## GaInAs2 [No. 8], +0.75% biaxial strain in the (001) plane
r2SCAN meta-GGA results
lowest optical phonon at the zone centre (negative if imaginary): 44.50 cm⁻¹